IrPt5Ge3 (space group I-4m2), (001) surface by RPBE (remark: on (001), next to Ge and Pt) => E_a(O2(g) dissociative adsorption, RPBE) 0.25 eV, activation barrier E_a for O2(ads) dissociation calculated with the RPBE functional 0.48 eV, RPBE transition-state energy for O2 dissociation 0.25 eV, RPBE dissociative adsorption energy of O2 (adjacent fragments) -1.46 eV
Rb2Ag2PdTe3(001) surface (space group P21/m, no. 11) by RPBE (remark: on (001), next to Ag, Rb and Te) => E_a(O2(g) dissociative adsorption, RPBE) 0.40 eV, activation barrier E_a for O2(ads) dissociation calculated with the RPBE functional 0.84 eV, RPBE transition-state energy for O2 dissociation 0.40 eV
tricopper arsenide (Cu3As) (space group P63/mmc, no. 194), (10-10) face by RPBE (remark: on (10−10), next to As and Cu) => E_a(O2(g) dissociative adsorption, RPBE) 0.33 eV, RPBE dissociative adsorption energy of O2 (adjacent fragments) -1.70 eV